Task: estimate the PBEsol result for ZrZn3 in Pm-3m.
Answer: atomic volume 16.1 Å3/atom